Simulation summary

Task: estimate the r2SCAN meta-GGA result for the Zn_Ga–Si_Ga center in CuAu-I ordered In₀.₅Ga₀.₅As (ordered model with (001) planes alternately In and Ga (mostly random in practice), defect charge 0, symmetry Cs).
Answer: ⟨d(Si–As)⟩ (defect Si, 4 neighbors, 64-site cell, 1 k-point) 2.407 Å and total spin magnetic moment 0 μ_B